DFT results

Task: estimate the DFT (PBEsol) result for C6H28N6S6Pb2 in P-1.
Answer: bulk modulus B 13 GPa

Task: estimate the SevenNet-0 (machine-learned potential) result for Lu3InO6 in R-3.
Answer: minimum optical phonon frequency ω_min at the Γ point (imaginary modes negative) 74.74 1/cm

Q: What does SevenNet-0 (machine-learned potential) give for Cu4Pt5Mo in P4/mmm?
A: The G_H is 54.73 GPa, the Young's modulus E in the Hill approximation is 151.2 GPa, the elastic tensor component C11 is 307.8 GPa, the elastic tensor component C12 is 187.0 GPa, the elastic tensor component C13 is 173.1 GPa and the elastic tensor component C33 is 245.8 GPa.

Task: estimate the rSCAN result for ordered CuAl0.5Ga0.5Se2 in I-4.
Answer: computed E_g^dir 0.977 eV

Q: What does MGGAC give for PdTaTe4 in Cm (-1% biaxial strain parallel to (100))?
A: The density of states within about 0.2 eV of the Fermi energy is 0.562 states/eV per atom.

Task: estimate the r2SCAN meta-GGA result for tetragonal bismuth titanate (remark: doubtful: it includes the strain energy of another functional's geometry).
Answer: ΔH_f -2.28 eV per atom

Q: What does MGGAC give for ordered Rb0.5K0.5PbBi in P3m1?
A: The average electron effective mass is 0.39 m_0.

Q: What does PET-OMat-S (machine-learned potential) give for Eu2O2Se in P-3m1 (+3% strain applied along the [11-20] axis)?
A: The mean atomic volume is 19.5 Å3/atom.

Q: What does DFT (PBEsol) give for CoWZrSi2 in I-4m2?
A: The ΔH_f is -0.42 eV per atom.

Q: What does r2SCAN+D3(BJ) give for C2H2N6O4 in P21/c (at 4 GPa)?
A: The minimum optical phonon frequency ω_min at the Γ point (imaginary modes negative) is 49.60 1/cm.

Task: estimate the DFT (PBEsol) result for SnZrNi2O6 in R3 (ISPIN = 1).
Answer: ΔE relative to the ferromagnetic (FM) start 358.7 meV per Ni atom

Q: What does CAM-B3LYP give for SnPb3Se3Te in Amm2 (remark: doubtful: the step to a band edge, which was taken from another method's bands, may not hold here)?
A: The strong optical absorption onset E_onset at 10 μm⁻¹ is 3.298 eV, the R at 589 nm is 33.38 %, the optical constant n at 589 nm is 3.736, the optical extinction coefficient at a wavelength of 589 nm is 0.000, the optical constant n at 193 nm is 1.268 and the optical extinction coefficient at a wavelength of 193 nm is 3.465.